{"formula": "β-Si3N4", "case": "nearest-neighbor Ge_Si–v_N pair, at the N site with 3 Si neighbors (average distance 1.74 Å), spin moment 0 μB in the +1 charge state and 1 μB in the 0 charge state, with the 0 charge state in a metastable structure", "xc": "HISS", "remark": "such values missed their lab check", "photon energy of vertical emission on electron capture at charge +1, if radiative [eV]": 1.69, "E_opt (vertical), electron photoionization to the conduction band from charge 0 [eV]": 3.49, "vertical photoluminescence energy for hole capture at charge 0 [eV]": 3.13, "vertical optical ionization energy, hole to the valence band, initial charge state +1 [eV]": 4.93}
{"formula": "α-quartz SiO2", "case": "Se_O, M_tot = 2 μ_B at q = +2, M_tot = 1 μ_B at q = +1, metastable state at q = +1", "xc": "HISS", "remark": "the spin is unsure; such values missed their lab check", "photon energy of vertical emission on electron capture at charge +2, if radiative [eV]": 5.59, "E_opt (vertical), electron photoionization to the conduction band from charge +1 [eV]": 7.79, "vertical photoluminescence energy for hole capture at charge +1 [eV]": 1.18, "vertical optical ionization energy, hole to the valence band, initial charge state +2 [eV]": 3.38}
{"formula": "CuAu-type InGaAs2", "case": "v_In, total magnetization (μB): 1 for q = 0, 2 for q = -1", "xc": "HISS", "remark": "such values missed their lab check", "photon energy of vertical emission on electron capture at charge 0, if radiative [eV]": 0.38, "vertical optical ionization energy, hole to the valence band, initial charge state 0 [eV]": 0.56}
{"formula": "bixbyite In2O3", "case": "nearest-neighbor v_O–v_O pair, M_tot = 1 μ_B at q = +3, M_tot = 0 μ_B at q = +2, metastable state at q = +3", "xc": "hybrid DFT (HSE06)", "remark": "one charge is never the lowest (negative U); the pair isn't bound at some charges; such energies were too low in their lab check", "photon energy of vertical emission on electron capture at charge +3, if radiative [eV]": 0.73, "E_opt (vertical), electron photoionization to the conduction band from charge +2 [eV]": 2.05}
{"formula": "indium gallium zinc oxide InGaZnO4", "sg": "No. 10", "case": "nearest-neighbor v_Ga–v_O pair, ordered cations, at the O site with nearest neighbours 2 Ga + 2 Zn (d_avg = 1.99 Å), spin moment 1 μB in the 0 charge state and 0 μB in the -1 charge state", "xc": "hybrid DFT (HSE06)", "remark": "such energies were too low in their lab check", "photon energy of vertical emission on electron capture at charge 0, if radiative [eV]": 0.69, "E_opt (vertical), electron photoionization to the conduction band from charge -1 [eV]": 2.68, "vertical photoluminescence energy for hole capture at charge -1 [eV]": 0.34, "vertical optical ionization energy, hole to the valence band, initial charge state 0 [eV]": 2.33}
{"formula": "m-ZrO2", "case": "Re_Zr, total magnetization (μB): 1 for q = +2, 2 for q = +1", "xc": "hybrid DFT (HSE06)", "remark": "such energies were too low in their lab check", "photon energy of vertical emission on electron capture at charge +2, if radiative [eV]": 2.25, "E_opt (vertical), electron photoionization to the conduction band from charge +1 [eV]": 4.24}
{"formula": "β-Ga2O3", "case": "Li_Ga, at the Ga site with 4 O neighbors (average distance 1.84 Å), spin moment 1 μB in the -1 charge state and 0 μB in the -2 charge state, with the -2 charge state in a metastable structure", "xc": "HISS", "remark": "the host also self-traps holes; such values missed their lab check", "vertical photoluminescence energy for hole capture at charge -2 [eV]": 0.98, "vertical optical ionization energy, hole to the valence band, initial charge state -1 [eV]": 3.99}
{"formula": "hafnium zirconium oxide HfZrO4", "sg": "No. 7", "case": "Cu_Hf, M_tot = 3 μ_B at q = +2, M_tot = 4 μ_B at q = +1, metastable state at q = +2", "xc": "hybrid DFT (HSE06)", "remark": "the same atoms are lower as another defect; may be a broken-symmetry spin state; one charge is never the lowest (negative U); the spin is unsure; such energies were too low in their lab check", "photon energy of vertical emission on electron capture at charge +2, if radiative [eV]": 4.27}
{"formula": "zinc-blende SiGe", "case": "Pt_Si, chemically ordered alloy, total spin moment of 2 μ_B in the 0 charge state and 1 μ_B in the -1 charge state", "xc": "hybrid DFT (HSE06)", "remark": "the same atoms are lower as another defect; the spin is unsure; such energies were too low in their lab check", "photon energy of vertical emission on electron capture at charge 0, if radiative [eV]": 0.27, "E_opt (vertical), electron photoionization to the conduction band from charge -1 [eV]": 0.61, "vertical photoluminescence energy for hole capture at charge -1 [eV]": 0.48, "vertical optical ionization energy, hole to the valence band, initial charge state 0 [eV]": 0.82}
{"formula": "baddeleyite-type HfO2", "case": "nearest-neighbor F_O–H_i pair, at the O site with 3 Hf neighbors (average distance 2.08 Å), spin moment 1 μB in the +1 charge state and 0 μB in the 0 charge state, with the +1 charge state in a metastable structure", "xc": "DFT (r2SCAN)", "remark": "one charge is never the lowest (negative U); such energies were too low in their lab check", "photon energy of vertical emission on electron capture at charge +1, if radiative [eV]": 0.94}
{"formula": "wurtzite GaN", "case": "Re_Ga, total magnetization (μB): 1 for q = +3, 2 for q = +2", "xc": "HISS", "remark": "such values missed their lab check", "photon energy of vertical emission on electron capture at charge +3, if radiative [eV]": 2.73, "vertical optical ionization energy, hole to the valence band, initial charge state +3 [eV]": 1.33}
{"formula": "diamond cubic Si", "case": "nearest-neighbor In_Si–v_Si pair, total magnetization (μB): 0 for q = +1, 1 for q = 0", "xc": "hybrid DFT (HSE06)", "remark": "it has rearranged away from the named sites; such energies were too low in their lab check", "photon energy of vertical emission on electron capture at charge +1, if radiative [eV]": 0.74, "E_opt (vertical), electron photoionization to the conduction band from charge 0 [eV]": 0.81, "vertical photoluminescence energy for hole capture at charge 0 [eV]": 0.32, "vertical optical ionization energy, hole to the valence band, initial charge state +1 [eV]": 0.40}
{"formula": "α-Al2O3", "sg": "No. 167", "case": "Se_O, net spin 1 μB at charge +3 and 0 μB at charge +2, in a metastable form at charge +3 and +2", "xc": "DD-r2SCAN", "remark": "one charge is never the lowest (negative U); such values missed their lab check", "photon energy of vertical emission on electron capture at charge +3, if radiative [eV]": 4.15, "E_opt (vertical), electron photoionization to the conduction band from charge +2 [eV]": 8.76, "vertical photoluminescence energy for hole capture at charge +2 [eV]": 1.39, "vertical optical ionization energy, hole to the valence band, initial charge state +3 [eV]": 6.00}
{"formula": "4H-SiC", "case": "nearest-neighbor Mg_Si–v_C pair, Si_h–C_k site pair, total magnetization 1 μ_B (q = +1) and 0 μ_B (q = 0)", "xc": "DD-r2SCAN", "remark": "such values missed their lab check", "photon energy of vertical emission on electron capture at charge +1, if radiative [eV]": 2.55, "E_opt (vertical), electron photoionization to the conduction band from charge 0 [eV]": 3.36, "vertical photoluminescence energy for hole capture at charge 0 [eV]": 0.14, "vertical optical ionization energy, hole to the valence band, initial charge state +1 [eV]": 0.95}
{"formula": "hexagonal La2O3", "case": "v_La, M_tot = 1 μ_B at q = 0, M_tot = 0 μ_B at q = -1, metastable state at q = -1", "xc": "HISS", "remark": "the same atoms are lower as another defect; the host also self-traps holes; such values missed their lab check", "vertical photoluminescence energy for hole capture at charge -1 [eV]": 0.08, "vertical optical ionization energy, hole to the valence band, initial charge state 0 [eV]": 3.24}
{"formula": "zinc-blende GaP", "sg": "No. 216", "case": "Au_Ga, total magnetization (μB): 1 for q = -1, 0 for q = -2", "xc": "hybrid DFT (HSE06)", "remark": "such energies were too low in their lab check", "photon energy of vertical emission on electron capture at charge -1, if radiative [eV]": 1.09, "E_opt (vertical), electron photoionization to the conduction band from charge -2 [eV]": 1.39, "vertical photoluminescence energy for hole capture at charge -2 [eV]": 0.87, "vertical optical ionization energy, hole to the valence band, initial charge state -1 [eV]": 1.16}